## monoclinic InAl5N6 [#8], neutral vacancy on the N sublattice (site 3 of 6), supercell of 36 atoms
r²SCAN results
net spin moment of the cell: 1 μB
largest spin moment on one atom: 0.099 μB

## wurtzite BP, neutral vacancy on the B sublattice, supercell of 48 atoms
GGA-PBEsol results
remark: doubtful: the moment doesn't fit the electron count, so bands are partly filled on this k-mesh
net spin moment of the cell: 0.703 μB
largest spin moment on one atom: 0.078 μB

## trigonal ordered Mg0.5Zn0.5S0.25Se0.75 [#156], Al substitutional on Zn (next to 4 Se), 12.5% Al substitution
LDA results
remark: doubtful
net spin moment of the cell: 0.000 μB
largest spin moment on one atom: 0.000 μB

## trigonal Ga3Al3P5As [#156], neutral vacancy on the P sublattice (site 5 of 5), supercell of 36 atoms
GGA-PBEsol results
remark: doubtful
net spin moment of the cell: 0.253 μB
largest spin moment on one atom: 0.028 μB

## ilmenite-type ZnSnO3, Cu substitutional on Zn, 12.5% Cu substitution
PW91 results
net spin moment of the cell: 1 μB
largest spin moment on one atom: 0.600 μB

## tetragonal ordered Mg0.5Cd0.5S [#123], P substitutional on S (next to 2 Cd and 4 Mg), substitution level 1/16
HSEsol results
remark: doubtful
net spin moment of the cell: 0.497 μB
largest spin moment on one atom: 0.119 μB

## ordered AlSe0.5S0.5, neutral Al on the Se site in a sheet, supercell of 36 atoms
PBE+D3(BJ) results
net spin moment of the cell: 1 μB
largest spin moment on one atom: 0.072 μB

## In2GeSiO7 [Cm], neutral In vacancy, 33-atom cell
revPBE results
net spin moment of the cell: 3 μB
largest spin moment on one atom: 0.348 μB